Calculated properties

At the DFT-r2SCAN level, NiRu3As4 (Pm, #6) shows a second-order elastic constant C46 of -4.1 GPa.

At the r²SCAN+rVV10 level, Sr2CeInS5 (Cmc2_1, #36) shows a formation energy from the elements of -2.0 eV/atom.